Computed values

Compound  Symmetry  System  Functional  Remark  Result
Nb2ZrSeTe5  #156  biaxial ε∥ = -1.2%, (0001) plane  MGGAC  -  density of states within about 0.2 eV of the Fermi level 0.592 states/eV per atom
C8H8N18O8  #2  under biaxial strain of +2% in the (001) plane, other dimensions fixed  DFT-LDA  doubtful: the result may have an error that comes from the set-up or the analysis  hole mass (harmonic mean over directions) 5.819 m_e
VTl2F4  #139  biaxial ε∥ = -2%, (110) plane  r2SCAN meta-GGA  -  volume 16.8 Å³/atom
Ti4Ru2NiAl9  #99  uniaxial [001] strain of +1%  HSE06 hybrid DFT  -  density of states within about 0.4 eV of the Fermi level 0.490 states/eV per atom; energy relative to the unstrained cell 0.600 meV/atom; uniaxial stress, positive in tension 1.353 GPa
Li2HgSiS2Se2  Aem2  -  PBEsol+D3  doubtful: it includes the strain energy of another functional's geometry  formation energy -0.87 eV/atom
La2FeIr4Sn3  #115  -  mBEEF  -  density of states within about 0.2 eV of the Fermi level 0.689 states/eV per atom; spin polarisation near the Fermi level -29.54 %; largest spin moment on one atom 3.051 μB
LiIrNiGa  #216  -  DFT (PBEsol)  doubtful  density 11.20 g/cm³
Ba3SiO  #221  -  r2SCAN meta-GGA  -  formation energy -1.38 eV/atom
HgBr3  #5  -  DFT-LDA  -  electron effective mass 0.48 m_e
ZnPtF6  P-31c  -  HSE06 hybrid DFT  -  computed smallest direct gap 4.338 eV
Sc4AuHgC2  #187  -  r2SCAN meta-GGA  doubtful  volume 17.4 Å³/atom
HgSnS2  #38  -  DFT-LDA  -  density of states within about 0.2 eV of the Fermi level 0.402 states/eV per atom; mean Fermi velocity 6.806 10⁵ m/s